With r2SCAN, we obtain for tetragonal MnAu₃ [I4/mmm] a frequency of the lowest Γ-point optical mode (negative values denote imaginary frequencies) of 68.81 cm-1.

Calculations on monoclinic BaAgBiS₃ [P2₁/m] with PBEsol yield a frequency of the lowest Γ-point optical mode (negative values denote imaginary frequencies) of 37.50 cm-1.

Calculations on monoclinic BaCuBSe₃ [C2/m] with PBEsol yield a frequency of the lowest Γ-point optical mode (negative values denote imaginary frequencies) of -39.35 cm-1.

With PBEsol, we obtain for Ca2BiF [P21/c] a frequency of the lowest Γ-point optical mode (negative values denote imaginary frequencies) of 35.69 cm-1.

With MACE-MPA-0 (machine-learned potential), we obtain for tetragonal BaLa₂O₂ [I4/mmm] a frequency of the lowest Γ-point optical mode (negative values denote imaginary frequencies) of 38.70 cm-1.

Calculations on orthorhombic Mg₂Ir₃Zn₃ [Amm2] with MACE-MPA-0 (machine-learned potential) yield a frequency of the lowest Γ-point optical mode (negative values denote imaginary frequencies) of 64.10 cm-1.

Calculations on Zn2SnSiN4 [Pmn21] with PBEsol yield a frequency of the lowest Γ-point optical mode (negative values denote imaginary frequencies) of 114.3 cm-1.

With PBEsol, we obtain for YAgSnTe3 [P21/m] a frequency of the lowest Γ-point optical mode (negative values denote imaginary frequencies) of 16.60 cm-1.

With PET-OMat-S (machine-learned potential), we obtain for Zr2Pd2Au [Cmcm] a frequency of the lowest Γ-point optical mode (negative values denote imaginary frequencies) of 30.33 cm-1.

With PBEsol, we obtain for Ta2WB2 [P4/mbm] a frequency of the lowest Γ-point optical mode (negative values denote imaginary frequencies) of 136.1 cm-1.

With PBEsol, we obtain for tetragonal Mn₄FePtNi₄ [P4mm] a frequency of the lowest Γ-point optical mode (negative values denote imaginary frequencies) of 74.07 cm-1.

Calculations on trigonal Ga₂Al₂NP₃ [P3m1] with PBEsol yield a frequency of the lowest Γ-point optical mode (negative values denote imaginary frequencies) of 63.43 cm-1.

Calculations on trigonal Ti₃Cu₄Al₂ [P3̄m1] with PBEsol yield a frequency of the lowest Γ-point optical mode (negative values denote imaginary frequencies) of 63.32 cm-1.

With r2SCAN, we obtain for orthorhombic FePd₆Au₅ [Cmmm] a frequency of the lowest Γ-point optical mode (negative values denote imaginary frequencies) of 75.19 cm-1.

With MACE-MPA-0 (machine-learned potential), we obtain for tetragonal CaY₂Pd [P4/mmm] a frequency of the lowest Γ-point optical mode (negative values denote imaginary frequencies) of 61.18 cm-1.

Calculations on rhombohedral NbCo₂Ni [R3̄m] with PBEsol yield a frequency of the lowest Γ-point optical mode (negative values denote imaginary frequencies) of 130.8 cm-1.